Computed values

When Al4P2AsSb (Pmm2, #25) is calculated with HSE06@PBE, the calculated E_gap is 1.59 eV.
When GaAlAs2 (P3m1) is calculated with PBEsol+D3, the calculated E_gap is 0.95 eV.
We ran LDA on MgSn3Cd2O6 (magnesium tin cadmium oxide) (P4mm, #99) (under 4.5 GPa pressure) and found that its calculated E_gap is 0.26 eV.
When alpha-CsSnBr3 is calculated with GW (G0W0@LDA), the calculated E_gap is 1.15 eV.
When GeTaCSn (Pmm2, #25) is calculated with GGA-PBE, the calculated E_gap is 0.00 eV.
When CuAu (Pm-3m) (on the lattice of CuZn) is calculated with PBE+D3(BJ)+SOC, the calculated E_gap is 0.00 eV.
We ran PBE0@PBE on alpha-CaH2 and found that its calculated E_gap is 4.84 eV.
When a sheet of TaWS4 (-3% biaxial strain in its plane) is calculated with GGA-PBE, the calculated E_gap is 0.00 eV.
When YAl5N6 (yttrium aluminum nitride) (P-3m1, #164) (under 4 GPa pressure) is calculated with PBE0@PBE, the calculated E_gap is 2.06 eV.
We ran GGA-PBEsol on InGa2As3 (Imm2) (-0.5% biaxial strain in the (010) plane) (remark: doubtful: the gap is so narrow that the bands may be crossed or inverted) and found that its calculated E_gap is 0.04 eV.
We ran GW (G0W0@PBE) on GaAlSb2 (gallium aluminum antimonide) (R3m, #160) and found that its calculated E_gap is 0.89 eV.
When HgZn3S2Se2 (Amm2, #38) (+2% (010) biaxial strain, out-of-plane dimension fixed) is calculated with PBE0@PBE, the calculated E_gap is 2.36 eV.